Within rev-vdW-DF2 with spin-orbit coupling, an antiparallel-stacked MgI2 bilayer in the AbC AcB configuration (sites lettered from the bottom, anions in capitals) (remark: not checked against measurements) is found to have an atom-averaged electrostatic potential of the upper layer minus that of the lower layer of 7.5 mV.